Computed values

| formula | symmetry | functional | remark | formation energy per atom [eV per atom] |
|---|---|---|---|---|
| MgZnO2 | I41/amd | DFT (LDA) | doubtful: it includes the strain energy of another functional's geometry | -2.42 |
| KAlS2 | C2 | DFT (r2SCAN) | - | -1.49 |